Computed values

GaAlSeS, 2D slab, bilayer, parallel stacking, Se over S
functional: PBEsol+D3(BJ)
interlayer binding energy of the bilayer: 0.298 J/m^2

InSb2Te4, sheet, two layers, turned 180°, Te over a deeper Te
functional: optPBE-vdW
interlayer binding energy of the bilayer: 0.341 J/m^2

NbS$_2$H, 2D slab, two monolayers in the same orientation, sulfur above sulfur
functional: r2SCAN+D3(BJ)
interlayer binding energy of the bilayer: 0.269 J/m^2

InGaSe$_2$, 2D slab, bilayer, parallel stacking, Se over Ga
functional: r2SCAN+D3(BJ)
interlayer binding energy of the bilayer: 0.248 J/m^2

nickel(IV) oxide (NiO$_2$), 2D slab, two monolayers stacked with a 180° twist, oxygen above nickel
functional: r2SCAN+D3(BJ)
interlayer binding energy of the bilayer: 0.319 J/m^2

PbZnSeTe, 2D slab, bilayer, parallel stacking, Se over Zn
functional: rVV10
interlayer binding energy of the bilayer: 0.320 J/m^2

scandium sesquiselenide (Sc$_2$Se$_3$), 2D slab, two monolayers in the same orientation, selenium above selenium
functional: PET-MAD-S 1.6+D3(BJ) (machine-learned potential)
interlayer binding energy of the bilayer: 0.242 J/m^2

Ga$_2$TeSe, 2D slab, two monolayers stacked with a 180° twist, selenium above gallium
functional: r2SCAN+D3(BJ)
interlayer binding energy of the bilayer: 0.249 J/m^2

BSe, sheet, two layers, turned 180°, Se over a hollow
functional: LDA
interlayer binding energy of the bilayer: 0.107 J/m^2

silicon monophosphide (SiP), 2D slab, bilayer, parallel stacking, P over Si
functional: r2SCAN+D3(BJ)
interlayer binding energy of the bilayer: 0.296 J/m^2

PbAt2, sheet, two layers, turned 180°, At over Pb
functional: r2SCAN+rVV10
interlayer binding energy of the bilayer: 0.205 J/m^2

lutetium oxide bromide (LuOBr), 2D slab, bilayer, parallel stacking, Br over O
functional: vdW-DF-C09
interlayer binding energy of the bilayer: 0.296 J/m^2